adsorbed CHCHCHCCH on Hf/N-terminated HfN(100)
functional: rev-vdW-DF2
remark: the program warned about an electronic state
d(C_ads–Hf_surf), shortest: 2.26 angstrom
r_max(C–H), adsorbate-internal bonds: 1.11 angstrom
d_max(C-C) within the adsorbate: 1.50 angstrom

CoCp2 adsorbed on hydroxylated monoclinic HfO2(-111), with 2.3 terminal OH and 2.3 bridging OH per nm², not dissociated, surface concentration 0.76E14 cm-2
functional: r²SCAN+rVV10
length of the shortest adsorbate-to-surface C-Hf bond: 2.69 angstrom
largest adsorption-induced change in Co-C bond length: 0.102 angstrom
maximum adsorption-induced C–C bond length change: 0.034 angstrom

cyclo[CH2CH2CH2CHCH]* on Si-terminated HfSi(210) (b < c < a setting)
functional: rev-vdW-DF2
d(C_ads–Hf_surf), shortest: 2.73 angstrom
d_max(C-C) within the adsorbate: 1.54 angstrom